DFT results

DFT (r2SCAN) gives 5:1:3 amorphous In-Ga-Zn oxide (In:Ga:Zn atomic ratio) (remark: a learned potential made the glass) a share of linked metal-oxygen polyhedra that share a corner of 75 %, a share of linked metal-oxygen polyhedra that share an edge of 24 % and a share of linked metal-oxygen polyhedra that share a face of 1 %.